First-principles data

Crystal; Space group; Case; Theory; Atomic volume [A^3/atom]
SiGe3; P-6m2; -1% uniaxial strain along [1-100]; PBEsol; 22.0
CaPbZr2O6; Pmm2; -; MACE-MPA-0 (machine-learned potential); 15.0
Hf3V3C4; P3m1; -; PBEsol; 12.5
HfNbO4; P-4m2; +1% uniaxial strain along [001]; PBEsol; 10.6